## LiSn2As2 [R-3m], (11-20) surface, 6.0 Å film
PBEsol results
electronic DOS in a window of about ±0.2 eV centered on the Fermi energy: 0.248 states/eV per atom

## orthorhombic Ti2PtNiSi2(100) surface [Pmn2_1], film thickness 7.4 Å
PBEsol results
electronic DOS in a window of about ±0.2 eV centered on the Fermi energy: 0.813 states/eV per atom

## vanadium dioxide(R), (100) surface, film thickness 4.6 Å
PBE results
electronic DOS in a window of about ±0.2 eV centered on the Fermi energy: 0.417 states/eV per atom
spin polarization around the Fermi energy: 99.63 %
highest spin moment of any atom: 0.785 μB

## tetragonal TiNbRu2(110) surface [P4/mmm], film thickness 4.4 Å
LDA results
remark: doubtful
electronic DOS in a window of about ±0.2 eV centered on the Fermi energy: 0.819 states/eV per atom

## RuNi [R-3m]
PBE results
electronic DOS in a window of about ±0.2 eV centered on the Fermi energy: 1.424 states/eV per atom
⟨v_F⟩: 3.484 10⁵ m/s

## Re3Co, film, in (10-10) orientation,, thickness ≈ 9 Å, W substituted for the outermost Re
PBE results
electronic DOS in a window of about ±0.2 eV centered on the Fermi energy: 1.115 states/eV per atom

## TaNbN [P4/nmm]
r2SCAN results
electronic DOS in a window of about ±0.2 eV centered on the Fermi energy: 0.533 states/eV per atom

## orthorhombic FeNiB2(010) surface [Pmn2_1], film thickness 15.3 Å
PBE results
remark: doubtful
electronic DOS in a window of about ±0.2 eV centered on the Fermi energy: 0.519 states/eV per atom

## orthorhombic Pt2GeSi [Pmn2_1]
PBE results
electronic DOS in a window of about ±0.2 eV centered on the Fermi energy: 0.229 states/eV per atom

## B2 ScRu(110) surface, film thickness 13.6 Å
r2SCAN results
electronic DOS in a window of about ±0.2 eV centered on the Fermi energy: 0.782 states/eV per atom

## LiZn, (001) film, about 7 Å thick, with Cd for the outermost Li
PBE results
remark: doubtful
electronic DOS in a window of about ±0.2 eV centered on the Fermi energy: 0.321 states/eV per atom

## orthorhombic WMo(010) surface [Cmme], film thickness 6.7 Å
PBEsol results
electronic DOS in a window of about ±0.2 eV centered on the Fermi energy: 0.833 states/eV per atom

## iron (Fe), film, in (001) orientation,, ca. 9 Å thick
PBEsol results
electronic DOS in a window of about ±0.2 eV centered on the Fermi energy: 0.885 states/eV per atom
spin polarization around the Fermi energy: -32.03 %
highest spin moment of any atom: 2.624 μB

## monoclinic PdNb2S6 [C2/m], 2D form, number of layers: 2
rev-vdW-DF2 results
electronic DOS in a window of about ±0.2 eV centered on the Fermi energy: 0.173 states/eV per atom

## monoclinic WMo5(100) surface [C2/m], film thickness 11.5 Å
rev-vdW-DF2 results
electronic DOS in a window of about ±0.2 eV centered on the Fermi energy: 0.764 states/eV per atom

## β-thallium(111) surface, film thickness 9.2 Å
RPBE results
remark: doubtful
electronic DOS in a window of about ±0.2 eV centered on the Fermi energy: 0.260 states/eV per atom

## orthorhombic Ca3GaAl2Sb(100) surface [Imm2], film thickness 8.6 Å
LDA results
electronic DOS in a window of about ±0.2 eV centered on the Fermi energy: 0.424 states/eV per atom

## CoNi2Si6 [Immm], (001) surface, 11.4 Å film
r2SCAN results
electronic DOS in a window of about ±0.2 eV centered on the Fermi energy: 0.203 states/eV per atom

## tetragonal Co2ZrSi2(100) surface [I4/mmm], film thickness 7.4 Å
PBE results
electronic DOS in a window of about ±0.2 eV centered on the Fermi energy: 0.996 states/eV per atom

## monoclinic Hf3SSe3Te2 [Cm]
LDA results
electronic DOS in a window of about ±0.2 eV centered on the Fermi energy: 0.176 states/eV per atom

## hexagonal dinickel germanide (Ni2Ge) [P6_3/mmc], (11-20) surface, film thickness 6.0 Å
PBEsol results
electronic DOS in a window of about ±0.2 eV centered on the Fermi energy: 0.708 states/eV per atom

## 3R-niobium disulfide, 2D form, 1L nanosheet
LDA results
electronic DOS in a window of about ±0.2 eV centered on the Fermi energy: 0.855 states/eV per atom

## orthorhombic LaNiGa2(100) surface [Cmmm], film thickness 10.7 Å
LDA results
electronic DOS in a window of about ±0.2 eV centered on the Fermi energy: 0.909 states/eV per atom

## AgAl, film, in (11-20) orientation,, thickness ≈ 9 Å, In substituted for the outermost Al
PBE results
remark: doubtful
electronic DOS in a window of about ±0.2 eV centered on the Fermi energy: 0.266 states/eV per atom